Simulation summary

Calculations on the Ta-Mn-Ni-Al compound TaMnNiAl (F-43m) with LDA yield a density of states N(E) averaged over approximately EF ± 0.2 eV of 0.749 states/eV per atom and a ⟨vF⟩ of 2.998 10⁵ m/s.
With GGA-PBEsol, we obtain for the Mo-Ag compound MoAg6 (Fm-3m) (lattice fixed to that of MoHg6) (remark: doubtful) a density of states N(E) averaged over approximately EF ± 0.2 eV of 0.449 states/eV per atom and a maximum site-projected spin moment of 2.975 Bohr magnetons.